DFT results

Zn4TeSe3 in R3m by r2SCAN+rVV10 → ρ_calc 5.46 g/cm3, energy above the lowest-energy combination of other phases 23 meV atom⁻¹, E_coh 2.90 eV/atom